GeO2 on Ge(001) (model 2), mean line of the regular Ge atoms inside the Ge in a stack by r²SCAN ΔSCF on HSE06 geometries (remark: one small model of the interface) → difference of the Ge 2p binding energy from that of gaseous GeH4 (the solid's counted from the valence band maximum of Ge, and the gas's from the vacuum level) -7.46 eV